DFT results

1. the reaction CH3C(C)CH3* → CH3C(C)CH2* + H* on Ru(10-11): harmonic transition-state theory on rev-vdW-DF2 (remark: this method missed its lab check on barriers) log10 of the forward rate constant in s⁻¹ at 200 °C 10.5, log10 of the forward rate constant in s⁻¹ at 300 °C 10.8, log10 of the forward rate constant in s⁻¹ at 400 °C 11.0, base-10 logarithm of the per-site reverse rate constant in s⁻¹ at 300 °C and unit coverages 5.9
2. decomposition of surface-bound CH₂CH(CH₂)O to surface-bound CH₂CHCH₂ and oxygen adatom on Mo(111): harmonic transition-state theory on optB88-vdW//rev-vdW-DF2 (remark: the same calculation in rev-vdW-DF2 missed its lab check on barriers) log10 of the forward rate constant in s⁻¹ at 200 °C 10.3, log10 of the forward rate constant in s⁻¹ at 300 °C 10.9, log10 of the forward rate constant in s⁻¹ at 400 °C 11.3, base-10 logarithm of the per-site reverse rate constant in s⁻¹ at 300 °C and unit coverages -0.7